Simulation summary

Calculations on beta-tridymite SiO₂ (-2% biaxial strain in the (11-20) plane) with PBE+D3(BJ) yield a total energy per atom referenced to zero strain of 9.079 meV per atom and a mean in-plane stress σ∥ (positive = tensile) of -4.153 GPa.